Benchmark for BaGd2Se4 (Pnma)

Density. Calculations give 6.23 g/cm³ with r2SCAN+rVV10 and 6.12 g/cm³ with r²SCAN. Experiment gives 6.11 g/cm³ (CaFe2O4 type, pycnometry).